Simulation summary

B3LYP-D4/C-PCM with 12 explicit outer waters run on [Pb(H2PO4)(H2O)4]+ in water, roughly square pyramidal, singlet, ligand bound by 1 phosphoryl O, protonated at phosphoryl O ×2; ligand, in any protonation state: phosphate finished: mean Pb–O_phosphoryl distance = 2.323 Å, average Pb–Ow bond distance = 2.662 Å, number of H-bonds donated to outer-shell waters = 7, number of hydrogen bonds accepted from outer-sphere water molecules = 7